Simulation summary

## Ru [P63/mmc], randomly placed V atoms on Ru sites, 3.1 per 100 lattice sites
PBEsol results
typical nearest-neighbor distance d(V–V): 3.71 Å
typical separation of V from its nearest Ru neighbour: 2.60 Å
typical nearest-neighbor distance d(Ru–Ru): 2.62 Å